DFT results

harmonic transition-state theory on r2SCAN+rVV10//rev-vdW-DF2 run on splitting of chemisorbed CH3CH(CH3)CH(CH3)CH3 into adsorbed CH3CH(CH3)C(CH3)CH3 and a hydrogen adatom on Al-terminated RuAl(100) (remark: the same calculation in rev-vdW-DF2 missed its lab check on barriers) finished: base-10 logarithm of the forward reaction rate constant in s⁻¹ at 200 °C = -5.8, base-10 logarithm of the forward reaction rate constant in s⁻¹ at 300 °C = -2.8, base-10 logarithm of the forward reaction rate constant in s⁻¹ at 400 °C = -0.7, base-10 logarithm of the per-site reverse rate constant in s⁻¹ at 300 °C and unit coverages = 2.4, log10 of the fraction of gas-phase collisions with the surface that lead to reaction at 300 °C = -14.4
HSE06-D3(BJ)//r2SCAN+rVV10 run on fluorinated α-Al2O3(0001), with 15.3 F per nm², reaction AlBr* + F* + SiBr4(g) → AlBr2* + SiFBr3(g) at a top Al atom (originally bonded to 3 O and 3 F), 1.37 nm² cell (remark: not checked against measurements; a state may be metastable) finished: ΔE_uptake of the ligand = 1.09 eV
HSE06-D3//r2SCAN+rVV10 run on adsorbed S atom on amorphous SiO2 (4.1 OH/nm²), areal density of adsorbates: 0.69 nm⁻² (remark: the same calculation in r2SCAN+rVV10 missed its lab check; one small patch, and a learned potential made the glass; the surface is metastable, as it has a lower form; a bond of the surface opens) finished: ΔE_ads (negative means binding) = -1.67 eV
DFT (PBEsol) run on zirconium titanium hydride ZrTi2H4 (Fd-3m, no. 227), r2SCAN-optimized geometry (remark: its Fermi surface is small, so slight doping could change this greatly) finished: ρ₀λ figure of merit in the constant-mean-free-path approximation = 162 ×10⁻¹⁶ Ω m²
r2SCAN+rVV10 run on HfO2:Gd (12.5 cat%) in the monoclinic P21/c phase with compensating V_O on 3.12% of sites, epitaxial constraint: polar phase (001), biaxial strain +2%, orientation of lowest energy for this phase, 1 SQS, Hf28Gd4O62 (remark: not checked against measurements) finished: one third of the trace of the static dielectric tensor at fixed strain = 17.4, clamped static ε⊥ with the long axis and the twofold axis in-plane = 19.4, mean high-frequency relative permittivity = 4.47, lowest principal static κ at fixed strain = 15.2, intermediate principal clamped static permittivity ε^S = 17.6, maximum principal static dielectric constant, strain-clamped = 19.4
r2SCAN with HSE06 band edges run on o-HfO2 (Pca2_1, no. 29), Mo substitutional on Hf (Mo_Hf), under the most favourable growth conditions for the dopant, Δμ_Mo = 0 eV and Δμ_Hf = -5.01 eV relative to the elemental phases (remark: not checked against measurements) finished: formation energy in the +2 charge state with the Fermi level at the valence band maximum = -4.12 eV, formation energy in the +1 charge state with the Fermi level at the valence band maximum = -1.80 eV, formation energy in the 0 charge state with the Fermi level at the valence band maximum = 0.81 eV, formation energy in the -1 charge state with the Fermi level at the valence band maximum = 4.72 eV, formation energy in the -2 charge state with the Fermi level at the valence band maximum = 9.89 eV, formation energy in the -3 charge state with the Fermi level at the valence band maximum = 15.17 eV
r2SCAN+rVV10 run on tetragonal (P42/nmc) ZrO2 with Ta on 12.5% of the cation sites and N on 6.25% of the anion sites, stress-free, one quasi-random Zr28Ta4O60N4 cell finished: effective coordination number of N = 2.6, d_mean(N), bond length = 2.040 Å
DFT (PBEsol) run on zb-GaN:Nd with Nd on 4.17% of cation sites, unstressed, disorder represented by a single Ga46Nd2N48 quasirandom cell (remark: not checked against measurements) finished: unit-cell edge length a = 4.536 Å
r2SCAN-D4/SMD//B3LYP-D4 run on the aqueous cleavage of the Sc-O bond of Sc(OH)2(H2O)-OSc(OH)2(H2O) (a cluster model of Sc2O3) by HF with H3O⁺, 3 further explicit waters, etchant at 1 mol/L, its parts already together, a path on which the metal first binds the new group (remark: this method missed its lab check; the change with temperature is unreliable; the metal has fewer neighbors than in many solids, so may react far more easily than its film; the metal may hold too few waters; ωB97M-V's barriers on metals are below measured ones; forms with a further bridge, which can be much lower, were left out) finished: base-10 logarithm of the per-bond Eyring rate in s⁻¹ at 80 °C and a pre-associated etchant concentration of 1 mol L⁻¹ = 5.2
LC-ωPBE-D3(BJ)/SMD//B3LYP-D4 run on wet-etch reaction in which liquid water breaks the Si-Si bond of silicon modeled as a SiH2(OH)-SiH2OH cluster, +3 explicit H2O, pure H2O, associative (remark: this method missed its lab check; in ωB97M-V/SMD it lies below a neighboring minimum, so is no barrier from that side) finished: Gibbs energy change at 25 °C on going from the separated reactants to transition state 1 (Si-O formation accompanied by 2 H transfers) = 85.6 kJ/mol
r2SCAN meta-GGA run on SiO2/Si(001), Si dangling bond (backed by three Si, a model of the Pb1 centre) near the interface, 0.6 Å into the Si from interface 2, total charge 0, reaction: Si-H + NH3 → Si-NH2 + H2 (remark: one path at one site in one model; an end point may not be fully relaxed; more than one step, with one saddle converged; not checked against measurements) finished: reverse barrier = 1.56 eV
LC-ωPBE-D3(BJ)/SMD//B3LYP-D4 run on OH⁻-induced Si–Si bond breaking in SiH(OSiH3)2–SiH3 in water (cluster model for native silicon oxide), extra explicit waters: 3, etchant: 1 M, mechanism: associative (remark: this method missed its lab check; in ωB97M-V/SMD it lies below a neighboring minimum, so is no barrier from that side) finished: ΔG‡(TS1) vs. separated reactants (Si–O formation + H transfer, 25 °C) = 41.9 kJ/mol, free energy of the third activated complex (H transfer) relative to the sum of the individual reactant free energies at 25 °C = -0.5 kJ/mol
r2SCAN+rVV10//rev-vdW-DF2 run on *SiBrCl2 → *SiCl2 + *Br on t-WSi2(112) (tetragonal phase, Si-terminated) (remark: the same calculation in rev-vdW-DF2 missed its lab check; the saddle is mainly another motion than the bond's breaking) finished: transition-state energy relative to the adsorbed reactant = 0.18 eV
r2SCAN-D4//ωB97X-D3(BJ) run on the gas-phase dissociation Si(NMe2)3(NEtMe) → Si(NMe2)2(NEtMe) + NMe2 (remark: not checked against measurements) finished: bond dissociation energy D_0 = 3.83 eV
r2SCAN with HSE06 band edges run on wurtzite InN, Ta interstitial defect (Ta_i) (remark: a lower state may be missing; a further charge may be stable; this method missed its lab check) finished: max. stable charge state q = 5 e, lowest stable defect charge state = 0.00 e
rev-vdW-DF2//r2SCAN+rVV10 run on W(110) with 0.9 Cl/nm² on the terrace, etch step *WO2Cl + *Cl → WO2Cl2(g) (the W is an adatom, and takes Cl from the terrace), lateral cell area of 1.13 nm² (remark: not checked against measurements; a higher saddle may lie on the way) finished: energy barrier referenced to an intermediate = 0.80 eV, Ea,reverse relative to an intermediate = 0.18 eV, overall barrier including desorption (largest rise from any state to a later one) = 4.71 eV